First-principles data

Within r²SCAN, BaCaZn4 (Immm) is found to have an average volume per atom of 24.9 Å3/atom.